First-principles data

HSE06 predicts that the Al 2p3/2 photoelectron line of InAlSb₂ [I-42d] has a binding energy from the valence band top of 72.99 eV.

r²SCAN gives TiS [P-6m2] a strongest Raman line of 377 cm-1.